First-principles data

TlThSe2Cl [P21/m] by r2SCAN+rVV10 -> nearest neighbours (Th–Cl) 2.64 Å, nearest neighbours (Th–Se) 2.87 Å, nearest neighbours (Tl–Se) 3.27 Å
CeHoEr2N4 [P2/m] by DFT (r2SCAN) -> nearest neighbours (Er–N) 2.42 Å, nearest neighbours (Ce–N) 2.45 Å, nearest neighbours (Ho–N) 2.45 Å